DFT results

According to r2SCAN+rVV10 with HSE06 band edges, interstitial Tl in TlLuTe2 (R-3m) has an E(+1/0) - E_VBM of 0.77 eV and a donor ionization energy (+1/0) of 0.19 eV.
According to r2SCAN, a disordered solid solution of ScxMn1−xS (x = 0.25) (Fm-3m) has a mean absolute spin magnetic moment within Mn atomic spheres of 4.24 μ_B and a mean absolute spin magnetic moment within Sc atomic spheres of 0.14 μ_B.
According to DD-RSH-CAM, Hf on La's site in LaCuHf2N4 (Cmcm) (remark: further charges may be stable) has an E(+1/0) - E_VBM of 1.02 eV and a donor ionization energy (+1/0) of 0.00 eV.
According to r2SCAN+rVV10 with HSE06 band edges, F on Se's site in Ba2SeS (R-3m) (remark: further charges may be stable) has an E(+1/0) - E_VBM of 2.87 eV and a donor ionization energy (+1/0) of 0.04 eV.